Calculated properties

formula; case; functional; remark; result
amorphous indium-zinc oxide (5:1 In:Zn); In atom (bonded to 5 O at 2.08 to 2.34 Å), non-defective cell, melt-quench realization 6; HSE06 on r2SCAN geometries; "such values missed their lab check, which had only other elements; a learned potential made the glass"; ¹¹⁵In quadrupolar coupling constant C_Q 152 MHz
amorphous indium-zinc oxide (2:1 In:Zn); "In atom (neighbours O at 2.06, 2.09, 2.09, 2.09 and 2.28 Å; nearest metal In at 3.25 Å; 2.26 Å from the defect) at an O vacancy (charge +2; the missing O was bonded to 3 In and 1 Zn; nearest metals In at 2.3 Å, In at 2.3 Å, In at 2.6 Å, Zn at 2.7 Å and In at 3.3 Å)"; HSE06 on r2SCAN geometries; "such values missed their lab check, which had only other elements; a learned potential made the glass; includes a lasting rearrangement of the glass"; "¹¹⁵In quadrupolar coupling constant C_Q -218 MHz; quadrupolar asymmetry 0.22"
amorphous In-Ga-Zn oxide (In:Ga:Zn = 3:1:1); "In atom (bonded to 5 O; 3.49 Å from the defect) at an O vacancy with one H 3.9 Å away (charge -1; as H on metal; the missing O was bonded to 2 In and 1 Zn; the metals nearest to the vacant site are Ga at 1.1 Å, Zn at 1.8 Å, Zn at 2.0 Å, In at 3.3 Å and Zn at 3.4 Å)"; LAK on r2SCAN geometries; "such values missed their lab check, which had only other elements; a learned potential made the glass; it may ionize in a larger cell; metals trap two of the electrons, and in HSE06 such forms are almost never as stable as charge +1"; ¹¹⁵In quadrupolar coupling constant C_Q 141 MHz
amorphous indium-gallium oxide (1:1 In:Ga); "In atom (bonded to 6 O; to 5 O without the defect; 2.79 Å from the defect) at an O vacancy holding two H (charge +2; as one H on metal and a hydroxyl; the missing O was bonded to 2 In and 1 Ga; nearest metals Ga at 1.8 Å, In at 2.3 Å, In at 2.9 Å, In at 3.7 Å and Ga at 3.7 Å)"; HSE06 on r2SCAN geometries; "such values missed their lab check, which had only other elements; a learned potential made the glass"; ¹¹⁵In quadrupolar coupling constant C_Q 332 MHz